Simulation summary

We ran r2SCAN+rVV10, with independent particles on Hf4CuN3 [R-3m] and found that its k (film, λ = 193 nm) is 1.62 and its film n at 193 nm is 2.17.
When perovskite CrTlO3 is calculated with r2SCAN+U with the gap of HSE06, with independent particles, the k (film, λ = 193 nm) is 1.23 and the film n at 193 nm is 2.27.
We ran r2SCAN, with independent particles on BiSc2 [P4/nmm] and found that its k (film, λ = 193 nm) is 2.45 and its film n at 193 nm is 1.51.
We ran r2SCAN, with independent particles on Mo4N3 [Imm2] and found that its k (film, λ = 193 nm) is 2.55 and its film n at 193 nm is 2.01.